crystal	space group	case	lab value	method	remark	result
HfVO₄	Cmmm, no. 65	(010) face, 9.9 Å film	-	DFT-PBEsol	-	density of states N(E) averaged over approximately EF ± 0.2 eV 0.375 states/eV per atom; spin polarisation near the Fermi level 100 %; largest local magnetic moment (spin contribution) 1.307 μ_B
Na₂CuF₄	P2₁/c, no. 14	-	-	DFT-HSE06	-	calculated Eg 4.96 eV
InGaPAs	R3m, no. 160	(11-20) face, 4.1 Å film	-	PET-MAD-S 1.6 (machine-learned potential)	-	γ_surf 0.49 J/m²
SnGeSiN₄	Cm, no. 8	Bi replacing Sn (Bi_Sn), 1 in 4	-	DFT-PBE	-	cell parameter a 10.35 Å; cell length b 6.054 Å; cell parameter along the c axis 6.007 Å; mean distance between the dopant and its 6 nearest neighbours 2.239 Å; ΔV/V (per-atom volumes) 2.618 %
α-Al2O3	R-3c	(0001) surface, 8.7 Å film	Al2O3 (phase not stated): electron affinity = 1.92 eV	PBEsol+D3(BJ)	-	electron affinity χ 1.87 eV
L12 Pt3Pb	Pm-3m	Cd substituting for Pb, 1 in 8	-	DFT-PBEsol	-	energy of substitution -0.67 eV
ZrGeSb	P4/nmm	(100) surface, 5.7 Å film	-	DFT-PBEsol	doubtful	density of states N(E) averaged over approximately EF ± 0.2 eV 0.696 states/eV per atom
GaAl₂As₃	Imm2, no. 44	(100) face, 6.0 Å film	-	MACE-MPA-0 (machine-learned potential)	-	γ_surf 0.63 J/m²
In₂PBr	Pmn2₁, no. 31	-	-	PBEsol+D3	doubtful: the gap is so narrow that the bands may be inverted	hole conductivity effective mass (directional harmonic mean) 0.540 m_0
Pt₂GeSi	Pmma, no. 51	(100) face, 5.0 Å film	-	DFT-r2SCAN	-	γ_surf 0.66 J/m²
α-Co	P6₃/mmc, no. 194	substitutional Ni impurity (Ni_Co), 1 in 36	-	DFT-PBEsol	-	energy of substitution -0.05 eV
Au2In3Sb	R3m	Cd substituting for Au (next to 5 In and 3 Sb), 1 in 8	-	DFT-PBE	-	density of states N(E) averaged over approximately EF ± 0.4 eV 0.356 states/eV per atom